Task: estimate the LDA result for a sheet of Ge4SeSTe2 (remark: doubtful: it includes the strain energy of another functional's geometry).
Answer: ΔE_mix vs. isostructural 2D Ge2SeTe and 2D Ge2STe -0.859 meV per atom